{"compound": "strontium disulfide", "space_group": "I4/mcm", "method": "PET-OMat-S (machine-learned potential)", "ΔH_f [eV per atom]": -1.40}
{"compound": "CaLaAgGa", "space_group": "F-43m", "method": "GGA-PBEsol", "ΔH_f [eV per atom]": -0.42}
{"compound": "HfGa2", "space_group": "P6/mmm", "method": "r²SCAN", "ΔH_f [eV per atom]": -0.38}
{"compound": "tricopper silicide", "space_group": "Pmm2", "method": "mBEEF", "remark": "doubtful: it includes the strain energy of another functional's geometry", "ΔH_f [eV per atom]": 0.01, "experiment": "Cu3Si (phase not stated): formation enthalpy -13.6 kJ/mol"}
{"compound": "In3Ga2As2P3", "space_group": "R3m", "method": "r2SCAN+SOC", "ΔH_f [eV per atom]": -0.38}
{"compound": "TaNiSi4", "space_group": "R-3m", "method": "r2SCAN+rVV10", "ΔH_f [eV per atom]": -0.21}
{"compound": "Be3Zn3SeTe5", "space_group": "P3m1", "method": "r²SCAN", "ΔH_f [eV per atom]": -0.54}
{"compound": "CdZnGe2Bi4", "space_group": "I-4", "method": "r²SCAN", "ΔH_f [eV per atom]": 0.14}
{"compound": "Sr2Mn4PbGe3", "space_group": "Amm2", "method": "GGA-PBEsol", "ΔH_f [eV per atom]": -0.17}
{"compound": "AgCu2In", "space_group": "Ama2", "method": "r²SCAN", "ΔH_f [eV per atom]": 0.04}
{"compound": "Sn2SSe3", "space_group": "Pm", "method": "LDA", "remark": "doubtful: it includes the strain energy of another functional's geometry", "ΔH_f [eV per atom]": -0.37}
{"compound": "NaKSe", "space_group": "P4/nmm", "method": "HSE06", "ΔH_f [eV per atom]": -0.99}
{"compound": "Ba2SrMg", "space_group": "F-43m", "method": "r²SCAN", "ΔH_f [eV per atom]": 0.04}
{"compound": "Ge13C", "space_group": "I-4m2", "method": "r²SCAN", "ΔH_f [eV per atom]": 0.20}
{"compound": "BaAg2SnO4", "space_group": "I222", "method": "r²SCAN", "ΔH_f [eV per atom]": -1.43}
{"compound": "LiCu2Si", "space_group": "Fm-3m", "method": "PET-OMat-S (machine-learned potential)", "ΔH_f [eV per atom]": -0.23}
{"compound": "LaTi5Al4", "space_group": "P4/mmm", "method": "GGA-PBEsol", "ΔH_f [eV per atom]": -0.16}
{"compound": "BeAl2TeSe3", "space_group": "P1", "method": "WC", "remark": "doubtful: it includes the strain energy of another functional's geometry", "ΔH_f [eV per atom]": -0.70}
{"compound": "Mg2CdZnSe4", "space_group": "Amm2", "method": "r2SCAN+D3(BJ)", "ΔH_f [eV per atom]": -1.10}
{"compound": "ZrWMo2Si8", "space_group": "P4/mmm", "method": "r2SCAN+SOC", "ΔH_f [eV per atom]": -0.39}
{"compound": "BaIn2", "space_group": "Imma", "method": "HSE06", "ΔH_f [eV per atom]": -0.59}
{"compound": "Ag4SnSb", "space_group": "P4/mmm", "method": "GGA-PBEsol", "ΔH_f [eV per atom]": 0.04}
{"compound": "Cd4Mg3Se2Te5", "space_group": "R3m", "method": "GGA-PBEsol", "ΔH_f [eV per atom]": -0.64}
{"compound": "HfV3N4", "space_group": "Pmm2", "method": "HSE06", "remark": "doubtful: it includes the strain energy of another functional's geometry", "ΔH_f [eV per atom]": -1.21}
{"compound": "dititanium carbide", "space_group": "P-31m", "method": "rSCAN", "ΔH_f [eV per atom]": -0.71}
{"compound": "BaSr2SnO", "space_group": "P4/mmm", "method": "r²SCAN", "ΔH_f [eV per atom]": -1.66}
{"compound": "RbLiMgO2", "space_group": "C2/m", "method": "PBEsol+D3", "remark": "doubtful: it includes the strain energy of another functional's geometry", "ΔH_f [eV per atom]": -2.13}
{"compound": "Ba4SnSiTe8", "space_group": "Pm", "method": "GGA-PBEsol", "ΔH_f [eV per atom]": -1.05}
{"compound": "Ag2PbS2Te", "space_group": "Imm2", "method": "LDA", "remark": "doubtful: it includes the strain energy of another functional's geometry", "ΔH_f [eV per atom]": -0.06}
{"compound": "Ti3MoIr2", "space_group": "Cmmm", "method": "BLYP", "ΔH_f [eV per atom]": -0.80}
{"compound": "Ca2GeI6", "space_group": "R-3m", "method": "LDA", "ΔH_f [eV per atom]": -1.55}
{"compound": "BaZnCd3", "space_group": "I4mm", "method": "MS1", "ΔH_f [eV per atom]": -0.27}